Calculated properties

We ran HSE12s on ScNi2TaO6 (R3) and found that its computed electronic band gap is 5.7 eV. When the gallium antimonide GaSb is calculated with r2SCAN, the volume per atom is 29 A^3/atom. When tetragonal CaLaZn intermetallic (I4mm) is calculated with MACE-MPA-0 (machine-learned potential) (remark: without LO-TO splitting), the ω$_{max}$(Γ) is 143 1/cm. When monoclinic LaYAg$_3$Zn intermetallic (Cm) (under biaxial strain of -2% in the (100) plane) is calculated with PBEsol, the computed electronic band gap is 0.0 eV.